| Formula | Space group | Case | Method | Remark | Change in rigid work of separation per Re atom relative to the pure crystal [eV] | Theoretical cohesive strength for rigid-block separation [GPa] | Relative shift of the maximum traction from the pure-crystal value [%] |
|---|---|---|---|---|---|---|---|
| Ir | Fm-3m | cleavage through a sheet of Re on Ir sites in the (111) plane, 3.91 Re per nm² or 1 per 4 primitive cells of the plane, neutral cell, cut between atomic planes 2.22 Å apart | r²SCAN | not checked against measurements | 0.53 | 44.8 | 5.4 |